Computed values

Q: What does MACE-MPA-0 (machine-learned potential) give for a substitutional O impurity at the B site in niobium diboride (#164) (1 of 36 replaced)?
A: The substitution energy is 1.48 eV.